Simulation summary

* thermal ALD of Ir on Ir(111) from Ir(EtCp)(CO)2, then chd, doses: 10 Pa for 2 s then 100 Pa for 10 s, with 5 s purges, chd: 1,3-cyclohexadiene: a mean-field microkinetic model on rev-vdW-DF2 (worse than guessing on published processes) (remark: this model missed its lab check; the precursor already loosens a ligand as it lands; the model has no sink for the precursor's carbon, so any that stays limits growth; by-products leave only because the model's crowding weakens their binding; self-limited growth, with solid C favoured) net Ir gain per ALD cycle at a substrate temperature of 200 °C 0.15 atoms/nm²
* amorphous oxide with a metal composition of In:Ga:Zn = 5:1:3, O atom (bonded to 2 In and 2 Zn; 2.99 Å from the defect) at an O vacancy (charge +2; the missing O was bonded to 2 In and 2 Zn; nearest metals Zn at 2.3 Å, In at 2.6 Å, Zn at 2.8 Å, In at 2.8 Å and Ga at 3.1 Å): LAK on r2SCAN geometries (remark: such values missed their lab check; a learned potential made the glass; includes a lasting rearrangement of the glass; the sign means little, as η is near 1) ¹⁷O quadrupole coupling constant (C_Q) 1.90 MHz